Computed values

4-layer stack of BN in Ab Bc Ca Bc stacking, sites lettered from the bottom, anions in capitals
functional: rev-vdW-DF2
remark: not checked against measurements
lattice constant (fixed at the lone layer's): 2.509 Å
interlayer binding energy (per interface): 21.13 meV/Å²
electrostatic potential step (vacuum above minus below): 141.0 mV
out-of-plane 2D polarization (positive upward): 1.248 pC/m

conversion of CH* + O* to OH* + C* on the Rh(111) slab
functional: rev-vdW-DF2
remark: not checked against measurements
reaction energy (each species adsorbed separately): 0.57 eV

amorphous Si3N4 with 4.3 NH2 and 4.3 NH per nm², reaction Ru(tmm)(CO)3 → Ru(tmm)(CO)2* + CO (Ru(tmm)(CO)3 = tricarbonyl(trimethylenemethane)ruthenium) at a full inhibitor layer of CF3COOH (bound by CF3COOH + NH2* → C2O2F3* + NH3; 3.4 per nm²), less one molecule per cell,, 1.16 nm² cell, gas at 10 Pa
functional: transition-state theory on HSE06-D3(BJ)//r²SCAN+rVV10
remark: not checked against measurements; an unconfirmed saddle; its edge-sharing tetrahedra may be unusually reactive; one patch of a glass that a learned potential made; the slab has a lower form; with estimated vibrations
log10 of the net rate per site in s⁻¹, ignoring competing reactions (150 °C): -16.0
log10 of the net rate per site in s⁻¹, ignoring competing reactions (250 °C): -13.0
log10 of the net rate per site in s⁻¹, ignoring competing reactions (350 °C): -10.9

a-SiO$_{2}$ (4.1 OH/nm²), reaction Mo(CO)6 → Mo(CO)5* + CO at a full inhibitor layer of 2,2,6,6-tetramethyl-3,5-heptanedione (enol) (bound by Hthd + OH* → C11H19O2* + H2O; 1.4 per nm²), less one molecule per cell,, 1.45 nm² cell, gas at 10 Pa
functional: transition-state theory on optB88-vdW//r²SCAN+rVV10
remark: not checked against measurements; from a constrained structure, not a true saddle; one patch of a glass that a learned potential made; the slab has a lower form; with estimated vibrations
Arrhenius activation energy of the reaction from the adsorbed state (250 °C): 1.43 eV
log10 of the rate constant of the reaction from the adsorbed state in s⁻¹ (250 °C): -1.7
log10 of the reverse rate constant in s⁻¹ (250 °C): 5.3
log10 of the reaction probability per collision (250 °C): -9.0

monoclinic InGaZnO$_{4}$ [P2/m], tin-for-indium substitution paired with a zinc-on-gallium antisite defect, Ga and Zn ordered in rows, charge +1, spin 1/2, on the In site with 6 O at a mean 2.19 Å, about Cs symmetry, nucleus: In with 6 O at 2.15 to 2.25 Å, 3.14 Å from the atom with the most spin
functional: DD-PBE0 on HSE06 geometries
quadrupole coupling eQVzz/h of ¹¹⁵In: 193 MHz
net spin on the atom (in its Voronoi cell): -0.002 electrons

diamond cubic Si [Fd-3m], zirconium interstitial defect, charge +2, spin 1, about C3v symmetry
functional: HSE
net spin on all the Si atoms: 1.31 electrons
net spin on all the Zr atoms: 0.69 electrons

gaseous Rh(NO), name: nitrosylrhodium
functional: r²SCAN-D4//ωB97X-D3(BJ)
remark: not checked against measurements
adiabatic ionization energy: 8.05 eV
vertical electron affinity: 1.03 eV
adiabatic electron affinity: 1.10 eV
anion vertical detachment energy: 1.18 eV

scission of surface-bound CCHCHCCC into surface-bound CCHCHC and C2 on the Al/Ir termination of IrAl(110)
functional: rev-vdW-DF2
remark: this method missed its lab check
activation barrier from the adsorbed reactant: 1.67 eV

clean TiN(100) slab, Ru atom (in C8H10O2Ru; bonded to 6 C, and to Ti of the surface) of the adsorbed product of the step Ru(dmbd)(CO)3 → Ru(dmbd)(CO)2* + CO* (dmbd = 2,3-dimethylbutadiene), coverage 0.86 per nm²
functional: r²SCAN on r²SCAN+rVV10 geometries
remark: the product may have lower forms
Bader charge of Ru (ground state): 0.41 e
Bader charge of Ru (with the core hole, counting its charge): 0.08 e
adsorbate's gain of Bader electrons with the core hole (which overstates the charge transfer): 0.69

HfCl$_{2}$* dissociation to HfCl* + Cl* on the HfN(100) surface exposing both Hf and N
functional: harmonic transition-state theory on optB88-vdW//rev-vdW-DF2
remark: the same calculation in rev-vdW-DF2 missed its lab check on barriers; the program warned about an electronic state
log10 of the backward rate constant in s⁻¹ (300 °C, per site at unit coverages): 9.3

F-terminated m-HfO$_{2}$(-111) (18.3 F nm⁻²), C atom (bonded to 3 H and N; one of 2 alike) of intact adsorbed SiMe3(NMe2), coverage 0.76 per nm²
functional: r²SCAN on r²SCAN+rVV10 geometries
remark: the surface is metastable, as it has a lower form; a bond of the surface opens
Bader charge of C (ground state): 0.23 e
Bader charge of C (with the core hole, counting its charge): -0.79 e
adsorbate's gain of Bader electrons with the core hole (which overstates the charge transfer): 0.10
range of the initial-state C 1s shifts over the like atoms (highest less lowest): 0.30 eV

a-InGaO (In:Ga = 3:1), O atom (bonded to 4 In; 4.00 Å from the defect) at interstitial H (charge +1; as a hydroxyl; nearest metals In at 2.6 Å, In at 2.6 Å, Ga at 2.8 Å, In at 2.8 Å and In at 3.2 Å)
functional: r²SCAN
remark: not checked against measurements; a learned potential made the glass; includes a lasting rearrangement of the glass; without the cell's charged background, about 0.2 eV higher per unit of positive charge; with the core hole its sign may differ
initial-state O 1s binding-energy shift (relative to its element's mean in the defect-free film): -0.02 eV
initial-state O 1s binding-energy shift (relative to the same atom without the defect): 0.07 eV

C$_{2}$H$_{5}$ overlayer on the Al-terminated (110) face of γ-TiAl, 1.37 nm² cell
functional: RPBE//rev-vdW-DF2
remark: not checked against measurements; the surface itself rearranges
mean formation energy per adsorbate (6.6 per nm², against CH4(g) and H2(g)): 2.07 eV

antipolar Pbca phase of Hf$_{0.5}$Zr$_{0.5}$O$_{2}$ with 6.25% cation-site V and 3.12% anion-site N substitution, stress-free, one quasi-random Hf15Zr15V2O62N2 cell
functional: r²SCAN+rVV10
remark: not checked against measurements
energy relative to the polar Pca21 phase: -7.4 meV per formula unit

gaseous WCpH, name: (cyclopentadienyl)hydridotungsten
functional: CCSD(T)//ωB97X-D3(BJ)
remark: not checked against measurements
vertical ionization energy: 6.55 eV
adiabatic ionization energy: 6.36 eV
vertical electron affinity: 0.91 eV
adiabatic electron affinity: 0.97 eV
anion vertical detachment energy: 0.94 eV

bcc-Mo bicrystal, asymmetric Σ23 (5 -14 3)/(-5 -13 6), 40.5°, with O interstitial at the boundary, site ranked 36 of 86 from the most stable by a learned potential, 0.66 solute atoms per nm²
functional: r²SCAN
remark: not checked against measurements
segregation energy from its most stable site in bulk Mo (negative if bound): -1.69 eV